Task: estimate the PET-MAD, in a cluster expansion on structures that the potential relaxed and DFT didn't result for ZnBe$_{4}$Pd (space group F-43m, No. 216) (pair: Pd Zn) (remark: not scaled to DFT).
Answer: energy of ordering from an MLFF-trained cluster expansion scaled to density functional theory 50 meV atom⁻¹